Computed values

| Formula | Space group | Functional | Effective mass of electrons [m_0] |
|---|---|---|---|
| Sr2ZnPbS4 | P2/m | r2SCAN | 0.37 |